DFT results

Calculations on the reaction Hf(NEtMe)4 → C12H31HfN4* + H* (by C-H scission; Hf(NEtMe)4 = tetrakis(ethylmethylamido)hafnium) at a full inhibitor layer of trimethoxy(propyl)silane (bound by Si(nPr)(OMe)3 → SiC6H15O3* + ½ H2; 1.9 per nm²), less one molecule per cell, on Ru (0001), bare (surface cell area 1.57 nm²) with r2SCAN+rVV10 yield a Bader charge on the reacting Ru atom in the transition state of 0.04 e, a Bader charge on the reacting C atom in the transition state of 0.26 e and a Bader charge on the reacting H atom in the transition state of -0.04 e.